* Y3Ti2Al9 [Immm, #71]: DFT-r2SCAN (ρλ)_max (worst transport axis) 43.3 ×10⁻¹⁶ Ω m²
* TaRhGe [Pnma, #62]: DFT-r2SCAN (ρλ)_max (worst transport axis) 78.8 ×10⁻¹⁶ Ω m²
* CaLa2HfP4 [P2/m]: DFT-r2SCAN (ρλ)_max (worst transport axis) 118 ×10⁻¹⁶ Ω m²
* SrAgZnGa2 [I-4m2]: DFT-r2SCAN (ρλ)_max (worst transport axis) 13.0 ×10⁻¹⁶ Ω m²